First-principles data

[BLYP+D3] CdGa2SiO6 [P-3m1, no. 164], V_Ga[0] defect, 40-atom cell, from the pure elements (remark: doubtful: it includes the strain energy of another functional's geometry): defect formation energy = 7.46 eV
[PET-MAD-S 1.6 (machine-learned potential)] Ra2LuMoO6 [Fm-3m], neutral Lu-on-Ra antisite, 40-atom cell, from the pure elements: defect formation energy = 1.96 eV